Simulation summary

[rev-vdW-DF2] CHf2Te2 (I4/mmm, No. 139): a = 4.429 Å, unit-cell parameter c = 13.00 Å, crystallographic density D_x = 8.130 g/cc, mean nearest-neighbor separation = 2.520 Å